r2SCAN predicts that the (Ca_Gd + Gd_Ca) defect complex in Ca<sub>3</sub>Gd<sub>4</sub>O<sub>9</sub> [R3] (charge: 0) (remark: Another defect let the crystal relax to a form that is 2 meV per atom lower, so the crystal is unstable at 0 K, and these numbers are for the undistorted form) has a formation energy of a pair of neighbouring anti-site defects of 0.05 eV.

r2SCAN predicts that Cu3Au-type Pt<sub>3</sub>Zn(110) surface (outermost layer a half-occupied layer of PtZn, subsurface 2 Pt) has a Pt surface-atom displacement along the outward normal, referenced to the slab center of -0.21 angstrom and a Zn surface-atom displacement along the outward normal, referenced to the slab center of -0.20 angstrom.